compound & symmetry & functional & volume [Å³ per atom] \\
\hline
CGaTa2 & R-3m & PET-MAD-S 1.6 (machine-learned potential) & 14.2 \\
Ba2PbSSrTe3 & Pm & r²SCAN & 37.9 \\